First-principles data

- MgMnPt2 (space group Pmmm), at 4.5 GPa: TASK magnetic moment 0.00 μB per atom
- Rb₂CuF₅ (space group P4/mmm, #123): PBEsol (remark: not the ground state) magnetic moment 0.12 μB per atom